PtLa (Cmcm, no. 63) | DFT-r2SCAN | EPC constant λ: 0.45 | share of the total EPC constant due to the three lowest-frequency phonon branches: 41 % | critical temperature for superconductivity: 0.35 K | superconducting Tc from anisotropic theory: 0.37 K | superconducting transition temperature from the McMillan formula: 0.40 K | Tc^AD: 0.41 K
LiNbO3-type lithium tantalate, XPS Ta 4f7/2 signal | DFT-HSE06 | core-level binding energy referenced to the VBM: 22.39 eV